Simulation summary

Within HSE12s, the (11-20) surface of KAsSeO6 (P312) (9.7 Å film) is found to have a calculated band gap of 4.60 eV.

Within DFT-HSE06, ordered Zr0.5Ti0.5Pd (P4/mmm) is found to have a calculated band gap of 0.00 eV.

Mg2HgZnSe4(100) surface (I-42m) (8.9 Å thick layer) was studied in DFT-HSE06, where its calculated band gap equals 1.84 eV.

Within optB88-vdW, a (110) slab of Ca2PdAu (thickness ≈ 10 Å, Sc substituted for the outermost Ca) is found to have a calculated band gap of 0.00 eV.